Simulation summary

CrRuP [Pnma, no. 62] by DFT (r2SCAN) -> density ρ 7.63 g/cm3, formation energy with respect to competing phases -143 meV atom⁻¹, crystal binding energy relative to isolated atoms 5.02 eV atom⁻¹
KNbS2 [P63/mmc, no. 194] by HSEsol -> calculated smallest valence-to-conduction band separation at the same k-point 1.62 eV, density ρ 4.23 g/cm3, formation energy with respect to competing phases -16 meV atom⁻¹
orthorhombic LaLuO3 by DFT (r2SCAN) -> enthalpy of formation -3.78 eV atom⁻¹
BiMnO3 [Pna21] by DFT (r2SCAN) -> mean atomic volume 12.2 Å^3/atom
RbCuCl2F [I4/mcm, no. 140] by DFT (r2SCAN) -> current spin polarization P (maximized over direction) 0.0 %, max. AM spin splitting 0.00 eV, mean altermagnetic band splitting 0.000 eV, E(lowest non-altermagnetic order) − E(lowest altermagnetic order) -9.0 meV per magnetic atom
Tl2AuTaTe4 [I-42m, no. 121] by r2SCAN+rVV10 -> magnetic moment 0.00 μ_B/atom
Li3FeO4 [P2/c, no. 13] by r2SCAN+U -> density ρ 3.57 g/cm3
LiCrVF6 [P-31c, no. 163] by DFT (PBE) -> calculated VBM–CBM gap 0.44 eV
BaPbBr4 [P4/mmm, no. 123] by r2SCAN+rVV10 -> mean atomic volume 35.0 Å^3/atom
KAgS [P63/mmc, no. 194] by HSEsol -> calculated smallest valence-to-conduction band separation at the same k-point 1.29 eV, density ρ 4.10 g/cm3, formation energy with respect to competing phases 10 meV atom⁻¹
KVMoF6 [Ima2, no. 46] by r2SCAN+U -> mean atomic volume 17.9 Å^3/atom
LiGaSi2O6 [Cc, no. 9] by DFT (r2SCAN) -> calculated VBM–CBM gap 5.08 eV
Na7Fe3O10 [C2/m, no. 12] by r2SCAN+U -> mean atomic volume 10.8 Å^3/atom
LiNi2OsO6 [Pmn21, no. 31] by a learned potential, which relaxed it where DFT didn't -> MLIP-optimized volume 9.99 Å^3/atom, ΔEf (MLIP-only relaxation) -1.235 eV atom⁻¹, energy above hull after MLIP-only relaxation 49 meV atom⁻¹
cubic RbNiF3 by r2SCAN+U -> calculated smallest valence-to-conduction band separation at the same k-point 5.05 eV
TlSi2BTe6 [P1, no. 1] by r2SCAN+rVV10 -> enthalpy of formation -0.06 eV atom⁻¹